orthorhombic W6Mo in Fmmm / DFT (PBEsol) / heat of formation 0.00 eV per atom
monoclinic RbK5Cl6 in C2/m / DFT (PBE) (remark: doubtful: it includes the strain energy of another functional's geometry) / heat of formation -1.99 eV per atom
monoclinic In3As2Sb in Pm / PBE+D3(BJ) (remark: doubtful: it includes the strain energy of another functional's geometry) / heat of formation -0.11 eV per atom
MgCdZnO3 in P-3m1, P-3m1 order with 0% unlike pairs / DFT (PBEsol) / heat of formation -1.72 eV per atom
Na2MgPb in P63/mmc / DFT (PBEsol) / heat of formation -0.16 eV per atom
rhombohedral LuBiAl2O6 in R3 / DFT (PBEsol) (remark: doubtful: it includes the strain energy of another functional's geometry) / heat of formation -2.70 eV per atom
rhombohedral ordered Al0.5In1.5O3 in R3 / SevenNet-0 (machine-learned potential) / heat of formation -1.91 eV per atom
tetragonal MgTiO3 in P4mm / DFT (PBEsol) / heat of formation -2.80 eV per atom [experiment: MgTiO3 (geikielite, rhombohedral, R-3): formation enthalpy = -1573 kJ/mol (298 K)]
trigonal CoNiGe in P3m1 / DFT (LDA) (remark: doubtful: it includes the strain energy of another functional's geometry) / heat of formation -0.27 eV per atom
monoclinic GaScO3 in Cm / DFT (LDA) (remark: doubtful: it includes the strain energy of another functional's geometry) / heat of formation -2.95 eV per atom
GeSi3C4 in Cm / DFT (PBEsol) / heat of formation 0.56 eV per atom
tetragonal CsGeIBr2 in P4/mmm / DFT (PBE) / heat of formation -1.11 eV per atom
LiVCl4 in I41md / DFT (r2SCAN) (remark: doubtful: it includes the strain energy of another functional's geometry) / heat of formation -1.70 eV per atom
stannite-type Cu2HgSnSe4 / SevenNet-0 (machine-learned potential) / heat of formation -0.29 eV per atom
Cu3Au-type PdCu3 / LDA+SOC / heat of formation -0.09 eV per atom
PbCdSSe in Pmm2 / DFT (PBE) (remark: doubtful: it includes the strain energy of another functional's geometry) / heat of formation -0.45 eV per atom
Sn2SeTe in R-3m / DFT (LDA) (remark: doubtful: it includes the strain energy of another functional's geometry) / heat of formation -0.35 eV per atom
ThVB4 in Cmmm / LAK (remark: doubtful: it includes the strain energy of another functional's geometry) / heat of formation -0.69 eV per atom
CaPd2Cd in Fm-3m / DFT (r2SCAN) / heat of formation -0.57 eV per atom
tetragonal LuAuSSe in I41md / PET-MAD-S 1.6 (machine-learned potential) / heat of formation -1.21 eV per atom
monoclinic MgZnGeSe4 in C2/m / DFT (PBE) / heat of formation -0.46 eV per atom
D022 NbPd3 / MACE-MPA-0 (machine-learned potential) / heat of formation -0.43 eV per atom
monoclinic Bi2SeTe2 in C2/m / PET-OMAD-S (machine-learned potential) (remark: doubtful: it includes the strain energy of another functional's geometry) / heat of formation -0.19 eV per atom [experiment: Bi2SeTe2 (R-3m): formation enthalpy = -112 kJ/mol]
TaTi3Si3Ge in Pmm2 / DFT (PBEsol) / heat of formation -0.51 eV per atom